Calculated properties

1. hydroxylated monoclinic HfO2(-111), with 2.3 terminal OH and 2.3 bridging OH per nm², N atom (in C12H30HfN3; bonded to 2 C and Hf, and to Hf of the surface; one of 2 alike) of the adsorbed product of the step O-H* + Hf(NEt2)4 → O-Hf(NEt2)3* + HNEt2, coverage 0.76 per nm²: PBEsol ΔSCF on r²SCAN+rVV10 geometries (remark: not checked against measurements; the product may have lower forms) N 1s core-level shift (CLS) vs. N bonded to 2 C and Hf in gas-phase TDEAH 0.27 eV
2. wurtzite AlN, nitrogen interstitial complexed with a hafnium dopant on an aluminum site, charge -2, atom: N with 5 Al at 1.94 to 2.05 Å, 1 Hf at 2.12 Å and 3 N at 2.28 to 2.31 Å, part of the defect: r²SCAN ΔSCF (remark: such values missed their lab check) N 1s core-level shift (CLS) referenced to the ideal bulk crystal -3.12 eV, N 1s initial-state CLS vs. defect-free bulk -2.85 eV, screening contribution to the N 1s binding-energy shift with respect to the pristine crystal -0.27 eV
3. (101)-oriented α-cristobalite SiO₂ with a single-silanol surface concentration of 4.9 × 10¹⁴ cm⁻², N atom (in a molecule with no bond to the surface; bonded to 2 C and Si; accepting an H bond from O) of intact adsorbed SiH3(NMe2), adsorbed at an areal density of 0.61/nm²: r²SCAN ΔSCF on r²SCAN+rVV10 geometries (remark: not checked against measurements) core-level N 1s binding-energy shift (relative to N bonded to 2 C and Si in gaseous SiH3(NMe2)) 0.43 eV, initial-state part of the N 1s shift (relative to N bonded to 2 C and Si in gaseous SiH3(NMe2)) 1.21 eV, final-state (screening) part of the N 1s shift (relative to N bonded to 2 C and Si in gaseous SiH3(NMe2)) -0.78 eV
4. Si3N4 on Si(001), N atom (bonded to 3 Si at 1.75 to 1.77 Å; 2.2 Å from the defect's centre; 4.4 Å into the amorphous Si3N4 from the interface) at interstitial H (charge -1; 4.6 Å into the amorphous Si3N4 from the interface) in a stack: HSE06 ΔSCF (remark: atoms' shifts narrowly missed their lab check; one small model of the interface) N 1s chemical shift from the average binding energy in the bulk-like region of the amorphous Si₃N₄ in the absence of the defect -0.27 eV
5. surface-hydroxylated (0001) α-Al₂O₃ (areal density of bridging OH = 15.3 nm⁻²), N atom (in a molecule with no bond to the surface; bonded to H, C and Si; accepting an H bond from O) of intact adsorbed SiH2(NHtBu)2, adsorbed at an areal density of 0.73/nm²: HSE06 ΔSCF on r²SCAN+rVV10 geometries (remark: not checked against measurements) core-level N 1s binding-energy shift (relative to N bonded to H, C and Si in gaseous SiH2(NHtBu)2) -0.66 eV
6. amorphous Si₃N₄ terminated with 4.3 F and 4.3 NH per nm², N atom (bonded to 2 H and C, and to Si of the surface; donating an H bond to N) of intact adsorbed aniline, adsorbed at an areal density of 0.86/nm²: r²SCAN ΔSCF on r²SCAN+rVV10 geometries (remark: not checked against measurements; one small patch, and a learned potential made the glass; the surface is metastable, as it has a lower form) N 1s BE shift (ref. N bonded to 2 H and C in PhNH2 gas) 0.28 eV, initial-state part of the N 1s shift (relative to N bonded to 2 H and C in gaseous aniline) 1.76 eV, final-state (screening) part of the N 1s shift (relative to N bonded to 2 H and C in gaseous aniline) -1.48 eV